DFT results

| Crystal | Space group | Case | Theory | Result |
|---|---|---|---|---|
| Mo₄InS₈ | No. 216 | - | MACE-MPA-0 (machine-learned potential) | energy of formation -0.73 eV/atom |
| FeO | Fm-3m | - | WC | net moment 2.00 μB/atom |
| ordered Sc₀.₅In₀.₅N | No. 123 | +3.6% uniaxial strain along [110], other dimensions held | DFT-PBE | mean distance to the nearest neighbour 2.296 Å; shortest distance from N to its first shell of neighbours 2.296 Å; longest distance from N to its first shell of neighbours 2.378 Å |
| In₆P₂AsSb₃ | No. 25 | - | DFT (r2SCAN) | bulk modulus 52 GPa |